Computed values

When a shorted capacitor of polar (Pca21) Hf0.5Zr0.5O2 (001) between O-ended RuO2(100) electrodes (10 cation planes thick, ordered alloy, rutile RuO2 strained to fit the film, abrupt single-domain model, polarization counted from cubic fluorite) is calculated with RPBE on r²SCAN+rVV10 geometries (remark: the same calculation in r2SCAN+rVV10 missed its lab check; sensitive to spin; includes any change in the interface's bonding), the ΔΦB for electrons (P away from electrode − P toward electrode) is 1.48 eV.
When a shorted metal-ferroelectric-metal structure of Pca2_1 Hf0.5Zr0.5O2(001) with Ti-terminated TiN(111) as top and bottom electrodes (8 cation monolayers, chemically ordered, rocksalt TiN epitaxially strained to the ferroelectric, atomically sharp interfaces, monodomain, P referenced to the Fm-3m fluorite phase) is calculated with TASK on r²SCAN+rVV10 geometries (remark: the same calculation in r2SCAN+rVV10 missed its lab check; includes any change in the interface's bonding), the ΔΦB for electrons (P away from electrode − P toward electrode) is 0.64 eV.